Calculated properties

LAK on r2SCAN geometries gives an In atom (bonded to 5 O; to 6 O without the defect; 2.99 Å from the defect) at interstitial H (charge -1; as H on metal; nearest metals Ga at 1.6 Å, In at 2.5 Å, In at 2.8 Å, In at 3.0 Å and Ga at 3.2 Å) in a-InGaO (In:Ga = 2:1) (remark: such values missed their lab check, which had only other elements; a learned potential made the glass; usually not the lowest form at this charge) a quadrupole coupling C_Q of ¹¹⁵In of 210 MHz.

HSE06 on r2SCAN geometries predicts that an In atom (with a share of the trapped electrons; neighbours O at 2.19, 2.24, 2.27, 2.58 and 2.64 Å; nearest metal In at 3.08 Å; 1.48 Å from the defect) at an O vacancy (charge 0; the missing O was bonded to 3 In and 1 Ga; nearest metals In at 1.5 Å, In at 2.4 Å, Ga at 2.5 Å, In at 2.6 Å and In at 2.8 Å) in a-InGaO (In:Ga = 3:1) (remark: such values missed their lab check, which had only other elements; a learned potential made the glass; it may ionize in a larger cell; includes a lasting rearrangement of the glass) has a quadrupole coupling C_Q of ¹¹⁵In of 246 MHz and a field-gradient asymmetry η of 0.53.

DFT (r2SCAN) predicts that an In atom (bonded to 5 O; 3.02 Å from the defect) at interstitial H (charge -1; as H on metal; nearest metals Zn at 1.7 Å, In at 2.1 Å, In at 2.2 Å, In at 3.0 Å and In at 3.0 Å) in a-InZnO (In:Zn = 2:1) (remark: such values missed their lab check, which had only other elements; a learned potential made the glass; usually not the lowest form at this charge) has a quadrupole coupling C_Q of ¹¹⁵In of 110 MHz and a field-gradient asymmetry η of 0.66.

LAK on r2SCAN geometries gives an In atom (bonded to 6 O; to 5 O without the defect; 3.95 Å from the defect) at an O vacancy with one H 4.1 Å away (charge +1; as H on metal; the missing O was bonded to 4 In; the metals nearest to the vacant site are In at 2.2 Å, In at 2.3 Å, In at 2.5 Å, In at 2.7 Å and Zn at 2.9 Å) in a-InZnO (In:Zn = 5:1) (remark: such values missed their lab check, which had only other elements; a learned potential made the glass) a quadrupole coupling C_Q of ¹¹⁵In of 249 MHz.

LAK on r2SCAN geometries predicts that an In atom (bonded to 5 O; to 6 O without the defect; 2.79 Å from the defect) at an O vacancy (charge 0; the missing O was bonded to 4 In; nearest metals In at 1.8 Å, In at 1.9 Å, In at 2.3 Å, In at 2.8 Å and Zn at 3.8 Å) in amorphous InGaZnO_x (In/Ga/Zn molar ratio 3/1/1) (remark: such values missed their lab check, which had only other elements; a learned potential made the glass; the structure isn't a minimum in HSE06; includes a lasting rearrangement of the glass) has a quadrupole coupling C_Q of ¹¹⁵In of 359 MHz.

LAK on r2SCAN geometries gives an In atom (with a share of the trapped electrons; neighbours O at 2.07, 2.22, 2.50 and 2.51 Å; nearest metal Zn at 2.54 Å; 1.91 Å from the defect) at an O vacancy with one H 2.5 Å away (charge -1; as H on metal; the missing O was bonded to 1 In and 2 Zn; the metals nearest to the vacant site are Zn at 1.2 Å, In at 1.9 Å, Zn at 2.8 Å, Ga at 3.1 Å and Ga at 3.4 Å) in low-density amorphous InGaZnO4 (5.24 g/cm³) (remark: such values missed their lab check, which had only other elements; a learned potential made the glass; metals trap two of the electrons, and in HSE06 such forms are almost never as stable as charge +1) a quadrupole coupling C_Q of ¹¹⁵In of -537 MHz and a field-gradient asymmetry η of 0.64.

LAK on r2SCAN geometries gives an In atom (bonded to 6 O; 3.85 Å from the defect) at an O vacancy with one H 3.3 Å away (charge -1; as H on metal; the missing O was bonded to 3 In; the metals nearest to the vacant site are In at 1.4 Å, In at 1.9 Å, In at 2.3 Å, In at 3.1 Å and In at 3.8 Å) in amorphous-phase In2O3 (remark: such values missed their lab check, which had only other elements; a learned potential made the glass; metals trap two of the electrons, and in HSE06 such forms are almost never as stable as charge +1) a quadrupole coupling C_Q of ¹¹⁵In of -287 MHz.

LAK on r2SCAN geometries predicts that an In atom (bonded to 4 O; 3.61 Å from the defect) at an O vacancy with one H 2.5 Å away (charge -1; as H on metal; the missing O was bonded to 4 In; the metals nearest to the vacant site are In at 1.9 Å, In at 2.0 Å, In at 2.0 Å, In at 2.4 Å and In at 3.7 Å) in amorphous In-Ga-Zn oxide (In:Ga:Zn = 4:1:1) (remark: such values missed their lab check, which had only other elements; a learned potential made the glass; the structure isn't a minimum in HSE06; it may ionize in a larger cell; metals trap two of the electrons, and in HSE06 such forms are almost never as stable as charge +1; includes a lasting rearrangement of the glass) has a quadrupole coupling C_Q of ¹¹⁵In of -256 MHz.